Simulation summary

Task: estimate the r²SCAN result for an O atom (bonded to 1 In, 1 Ga and 2 Zn at 1.82 to 2.47 Å) in amorphous InGaZnO4 of low density (5.53 g/cm³) (defect-free, quenched sample 1) (remark: such values missed their lab check; a learned potential made the glass; the sign means little, as η is near 1).
Answer: ¹⁷O quadrupolar coupling constant C_Q -2.63 MHz and quadrupolar asymmetry parameter η_Q 0.94